First-principles data

We ran r2SCAN+rVV10//rev-vdW-DF2 on SiBr3Cl adsorbed on Si-terminated ZrSi2(021) (axes c < a < b) (remark: the same calculation in rev-vdW-DF2 missed its lab check on binding energies) and found that its harmonic free energy of adsorption at 10 Pa (200 °C) is 0.82 eV, its harmonic free energy of adsorption at 10 Pa (300 °C) is 1.08 eV and its harmonic free energy of adsorption at 10 Pa (400 °C) is 1.33 eV.